Computed values

Crystal  System  Method  Remark  Smallest-magnitude principal value of the ¹¹B hyperfine tensor [MHz]  Intermediate-magnitude principal value of the ¹¹B hyperfine tensor [MHz]  Boron-11 HFC principal value (largest in magnitude) [MHz]  Core-polarization contribution to the ¹¹B isotropic hyperfine coupling constant [MHz]
cubic boron nitride  pair made of a vacant N site and N-site C, charge -1, spin 1/2, about Cs symmetry, nucleus: B with 3 N at 1.53 to 1.60 Å, with the most spin  DFT-HSE06  in a test radical the isotropic part was over 25% off the all-electron value  171  173  234  -24.2